compound & case & method & interatomic distance d_O–B from the defect O, averaged over 2 adjacent B atoms [Å] & mean N–N distance (defect N to 2 neighbours) [Å] & net spin magnetic moment [Bohr magnetons] \\
\hline
hexagonal BN & nearest-neighbor $\mathrm{O_{N}}$–$\mathrm{N_{B}}$ pair, expt. lattice, q = -1, sym. Cs & DFT (r2SCAN) & 1.377 & 1.468 & 0 \\